DFT results

## O-site vacancy in the amorphous phase of Ga<sub>2</sub>O<sub>3</sub>, 180-atom cell, configuration 5
r2SCAN + transition-state theory results
remark: a learned potential made the glass; not checked against measurements
activation energy of the defect's diffusivity at charge +2, 100 to 400 °C: 1.90 eV
log10 of the diffusion pre-exponential factor D<sub>0</sub> in cm²/s, charge state +2, 100 to 400 °C: -0.8

## oxygen vacancy in amorphous indium–gallium–zinc oxide (In:Ga:Zn atomic ratio 1:1:2), 162-atom cell, configuration 4
HSE06 (relaxed in HSE06) + transition-state theory with r2SCAN prefactors results
remark: a learned potential made the glass; not checked against measurements; corrected for the glass's own relaxation
activation energy of the defect's diffusivity at charge +2, 100 to 400 °C: 0.95 eV
log10 of the diffusion pre-exponential factor D<sub>0</sub> in cm²/s, charge state +2, 100 to 400 °C: -2.5